Calculated properties

With r2SCAN+U, we obtain for zinc platinum oxide (ZnPt$_{3}$O$_{6}$) in No. 65 a theoretical density of 11.06 g/cm3 and a signed distance to the hull of all other phases (positive above) of -33 meV per atom.